DFT results

Compound & Symmetry & System & Method & Result \\
\hline
GaAl$_4$P$_5$ & I$\bar{4}$m2 & - & r2SCAN & hole mass (harmonic mean over directions) 0.340 m_e; shear modulus (Hill average) 53.18 GPa; Young's modulus (Hill average) 133.4 GPa; elastic constant C11 171.7 GPa; elastic constant C12 34.22 GPa \\
HfGeO$_4$ & Cmmm & (001) biaxial strain, ε = +2% & WC & energy relative to the unstrained cell 10.14 meV/atom; mean in-plane stress, positive in tension 7.005 GPa \\
Ba$_2$Au$_3$Ga & Pmm2 & - & PBEsol & density of states within about 0.2 eV of the Fermi level 0.558 states/eV per atom; shear modulus (Hill average) 18.01 GPa; Young's modulus (Hill average) 48.40 GPa; Poisson's ratio (Hill average) 0.343; longitudinal speed of sound in a polycrystal 2.807 km/s; transverse speed of sound in a polycrystal 1.371 km/s \\
Mg$_2$Y$_3$Lu & P4/mmm & - & r2SCAN+rVV10 & density of states within about 0.2 eV of the Fermi level 1.239 states/eV per atom \\
Mo$_2$Al$_3$ & Fdd2 & - & r2SCAN & formation energy -0.15 eV per atom \\
FeNi$_4$ & Immm & under biaxial strain of +3% in the (100) plane, other dimensions fixed & AM05 & density of states within about 0.2 eV of the Fermi level 1.288 states/eV per atom; spin polarisation near the Fermi level -73.81 %; largest spin moment on one atom 2.773 μB \\
Mg$_3$Zn$_3$S$_2$Te$_3$Se & Cm & - & PBEsol & lowest optical phonon at the zone centre (negative if imaginary) 33.86 cm⁻¹; mean electronic relative permittivity 6.411; long-wavelength refractive index (mean over directions) 2.532 \\
NaCaAlH$_6$ & F$\bar{4}$3m & - & PBEsol & static dielectric constant 15.4 \\